Crystal, Space group, System, Theory, Remark, Theoretical band-gap energy [eV]
ordered Sn₂CdS₀.₅Te₂.₅, No. 156, -, HSE06, -, 0.0
Hf₃PtS₂Se₆, No. 10, -, LDA, doubtful: the gap is so narrow that the bands may be crossed or inverted, 0.1
Mn₂IrIn, No. 216, -, PBEsol+DMFT, -, 0.0
NiCu₃Al, No. 107, 7.5 GPa, SG4, -, 0.0
potassium metaaluminate (KAlO₂), No. 61, biaxially strained by -0.8% in the (001) plane, r2SCAN+rVV10, -, 5.0
TiSeS₄, No. 10, -, HSE06+D3, -, 1.0
InTi3Bi5, P6/mmm, -, HSE06, -, 0.0
Zr₂Ti₂W₃N₇, No. 160, -, r2SCAN, -, 0.0